* As$_4$In$_2$MgSn (I$\bar{4}$2m, #121), +1.5% biaxial strain in the (001) plane, other dimensions held: DFT (r2SCAN) (remark: without LO-TO splitting) top zone-centre optical mode 274 1/cm